DFT results

According to RPBE//r2SCAN+rVV10, the reaction SiH3Cl(g) → SiH3* + Cl* (dissociative adsorption) at two neighbouring atoms of a step's edge (bare Si and bare Si) on Si(001)-(2×1) with SB steps lacking rebonded edge atoms and H passivation away from the reaction site (4.73 nm² simulation cell) (remark: not checked against measurements) has an adsorption energy of the reactant before it reacts (negative values mean binding) of 0.24 eV and a reaction energy relative to the separated reactants of -1.51 eV. At the RPBE//rev-vdW-DF2 level, the splitting of adsorbed Al(N(CH3)2)2F into surface-bound Al(N(CH3)2)2 and one fluorine adatom on the aluminum-terminated (110) face of Al3Ta shows a forward activation barrier from the adsorbed reactant of 0.70 eV and a transition-state energy referenced to the vapour-phase reactant of -0.96 eV. At the r2SCAN+rVV10 level, the removal of one surface atom as TiCl4(g) on HCl/TiO2(110) (rutile, 7.8 molecules nm⁻² adsorbed on the clean surface) (in-plane supercell area: 1.15 nm2) (remark: not checked against measurements; a rebuilt layer, which a real surface needn't reach; an upper bound; sensitive to the slab's thickness) shows a minimum removal energy over the sites sampled, any ligands coming from the surface of 1.53 eV. According to r2SCAN+rVV10, an isolated slab with 8 metal-atom layers built from bulk P42/nmc Hf0.5Zr0.5O2 in the (101) orientation (indexed with a = 3.6 Å, b = 3.6 Å, c = 5.2 Å, alternating Hf/Zr layers, coverage of 4 H2O per 45 Å² surface cell on each side) (remark: not checked against measurements) has a ⟨M–OH⟩ bond length for surface OH shared by 3 metal centers of 2.35 Å, a mean net Bader charge of OH bridging 3 cations at the surface of -0.71 e, an average metal–H2O bond length of surface μ_1-H2O of 2.42 Å and an average Bader charge on surface H2O species coordinated to 1 metal atom of -0.02 e. According to r2SCAN+rVV10, perovskite BaTiO3 with 1 V_Ti + 2 V_O per 8 f.u. (lowest in energy of the arrangements tried, cell shape and volume relaxed) (remark: not checked against measurements) has an energy relative to 0.875 perovskite BaTiO3 + 0.125 rock-salt BaO of 282.5 meV per formula unit. According to optB88-vdW//rev-vdW-DF2, the reaction Ni(CH3N(CH3)CH2C(CH3)O)(dmap)* → Ni(dmap)* + CH3N(CH3)CH2C(CH3)O* on Al/Ni-terminated NiAl(110) (dmap: 1-dimethylamino-2-propoxide) (remark: this method puts whole depositions too far uphill) has a ΔE of reaction with adsorbates at infinite separation of -0.23 eV. According to PBE0-D3(BJ)//ωB97X-D3(BJ), the gas-phase dissociative electron attachment e⁻ + SiF2(OiPr) → SiF(OiPr)⁻ + F (remark: not checked against measurements) has a thermodynamic threshold energy at 0 K of 4.37 eV. According to r2SCAN+rVV10, the reaction HfCl4 → HfCl3* + Cl* at a full inhibitor layer of aniline (bound by aniline → C6H6N* + ½ H2; 3.9 per nm²), less one molecule per cell, on clean copper (100) surface (1.01 nm² periodic slab model) (remark: not checked against measurements) has a transition-state energy relative to the separated reactants of -1.11 eV, a transition-state energy relative to the adsorbed state of 0.68 eV, a ΔE‡ shift of the TS level by the inhibitor (inhibited − uninhibited, best site on each) of 0.25 eV and an energy change of reaction from isolated reactants to adsorbed products of -1.23 eV. At the ωB97X-D3(BJ) level, gaseous CH3CHF2 (name: 1,1-difluoroethane) shows a distance between bonded carbon and hydrogen atoms of 1.091 Å, a distance between the C atoms of 1.504 Å and a distance between bonded carbon and fluorine atoms of 1.368 Å. According to r2SCAN+rVV10, MoOCl4 adsorbed on bare Rh(111) (coverage 1.01 per nm², reacted: split into MoOCl2 (on Rh) and 2 × Cl (on Rh), 2 Mo-Cl bonds opened) (remark: this method missed its lab check; other products may be lower) has a reaction energy for chemisorption from the gas, with reaction at the surface (negative = exothermic) of -4.97 eV. At the hybrid DFT (HSE06) level, C_B in hexagonal boron nitride (at the measured lattice, charge 0, spin 1/2, about C3v symmetry, nucleus: N with 3 B at 1.44 to 1.45 Å, 3.24 Å from the atom with the most spin) shows a nitrogen-14 hyperfine interaction tensor eigenvalue closest to zero of 0.55 MHz, a ¹⁴N HFC principal value A_ii (second largest in magnitude) of 0.55 MHz, a largest-magnitude principal component of the nitrogen-14 hyperfine interaction of 1.10 MHz and a core-polarization correction to the ¹⁴N Fermi-contact hyperfine coupling of -0.03 MHz. According to rev-vdW-DF2 on r2SCAN+rVV10 geometries, one Ru atom on free-standing monolayer 1T-PtSe2 with two Se vacancies, one in each face and as close as they can be (remark: the same calculation in r2SCAN+rVV10 missed its lab check) has an E_TS − E_free atom for penetration through the sheet of -4.16 eV and a relative energy of the pass-through transition state (zero: adatom on pristine sheet) of -0.64 eV.